PBEsol run on SrCaO2 (P-3m1), 3 + 3 superlattice finished: bulk modulus B = 103 GPa
SevenNet-l3i5 (machine-learned potential) run on Pt4CuAuIn2 (#123), periodic 1/1 multilayer finished: bulk modulus B = 168 GPa
MACE-MPA-0 (machine-learned potential) run on GaBiAl2O6 (R3), 1 + 1 superlattice finished: bulk modulus B = 162 GPa
PET-OMat-S (machine-learned potential) run on Zr3SiC (#63) finished: bulk modulus B = 148 GPa